Computed values

According to r2SCAN, C on S's site next to C on S's site in 2H-WS2 (P63/mmc) (2H polytype, at the measured lattice, charge -2) (remark: such values missed their lab check, which had only other elements) has an initial-state W 4f binding-energy shift from the perfect crystal (mean over 3 atoms 1.8 Å from the defect's centre) of -1.42 eV and an initial-state S 2p binding-energy shift from the perfect crystal (mean over 11 atoms 3.5 Å from the defect's centre) of -1.01 eV. According to r2SCAN, the N-N pair (N_Se–N_Se) in 2H-WSe₂ (P6₃/mmc, #194) (2H polytype, at the measured lattice, charge 0) (remark: such values missed their lab check, which had only other elements) has an initial-state W 4f binding-energy shift from the perfect crystal (one atom 1.2 Å from the defect's centre) of 0.34 eV, an initial-state W 4f binding-energy shift from the perfect crystal (mean over 2 atoms 2.6 Å from the defect's centre) of 0.04 eV, an initial-state Se 3d binding-energy shift from the perfect crystal (one atom 2.8 Å from the defect's centre, the lower in value of 2 sorts there) of -0.19 eV, an initial-state Se 3d binding-energy shift from the perfect crystal (one atom 2.8 Å from the defect's centre, the higher in value of 2 sorts there) of 0.01 eV, an initial-state Se 3d binding-energy shift from the perfect crystal (mean over 2 atoms 3.2 Å from the defect's centre) of -0.12 eV and an initial-state W 4f binding-energy shift from the perfect crystal (mean over 2 atoms 3.4 Å from the defect's centre) of 0.17 eV.